Ca3Ti2O7(100) slab [Cmc21] by r2SCAN+rVV10 => surface energy per unit area 1.1 J m⁻²